{"compound": "amorphous InGaZnO4", "system": "Zn atom (bonded to 4 O; to 5 O without the defect; 3.55 Å from the defect) at an O vacancy (charge +2; the missing O was bonded to 1 In, 1 Ga and 1 Zn; nearest metals In at 1.7 Å, Zn at 2.1 Å, Zn at 3.0 Å, Ga at 3.1 Å and Ga at 3.4 Å)", "method": "r2SCAN", "remark": "not checked against measurements; a learned potential made the glass; includes a lasting rearrangement of the glass; without the cell's charged background, about 0.2 eV higher per unit of positive charge; with the core hole its sign may differ", "initial-state Zn 1s binding-energy shift (relative to its element's mean in the defect-free film) [eV]": 0.31, "initial-state Zn 1s binding-energy shift (relative to the same atom without the defect) [eV]": 0.05}